| Crystal | Space group | Case | Theory | Substitution energy E_sub [eV] |
|---|---|---|---|---|
| Mg1 Pb1 S1 Se1 | R3m, #160 | Cl atom occupying a S lattice site, site fraction 1/7 | DFT-PBE | 0.28 |
| aluminium nitride | - | O atom occupying a N lattice site, +2.4% biaxial strain in the (0001) plane, 1/24 doping | DFT-PBEsol | 0.07 |